compound & symmetry & method & remark & mixing energy relative to SbPS and BiPS in the P1 structure [meV atom⁻¹] \\
\hline
triclinic Bi1 P2 S2 Sb1 & P1 & PBEsol+D3(BJ) & doubtful: it includes the strain energy of another functional's geometry & 15.62 \\